Simulation summary

C9H8BrNO (P-1), at 4 GPa by r²SCAN+D3(BJ) -> theoretical band gap 3.0 eV
CO2 (Pbcn) by DFT-LDA -> hole mass (harmonic mean over directions) 2.508 m_e